Q: What does HSE06 on r2SCAN geometries give for an O atom (neighbours Zn at 1.91 Å (which has 4 O), Zn at 1.95 Å (3 O), Zn at 2.05 Å (4 O), In at 2.23 Å (5 O); 2.68 Å from the defect) at an O vacancy (charge 0; the missing O was bonded to 2 In, 1 Ga and 1 Zn; nearest metals Ga at 1.6 Å, In at 1.9 Å, Zn at 2.0 Å, In at 2.3 Å and In at 3.6 Å) in a-InGaZnO$_4$ (cooling rate 270 K/ps) (remark: such values missed their lab check; a learned potential made the glass)?
A: The ¹⁷O quadrupolar coupling constant C_Q is 2.64 MHz and the electric-field-gradient (EFG) asymmetry η is 0.33.